DFT results

PBE run on TiSi2O6 in #139 finished: volume = 23.1 Å³/atom
PBE run on ZnZrF6 in Fm-3m finished: density = 3.32 g/cm³, energy above competing phases = -41 meV/atom, cohesive energy = 5.00 eV/atom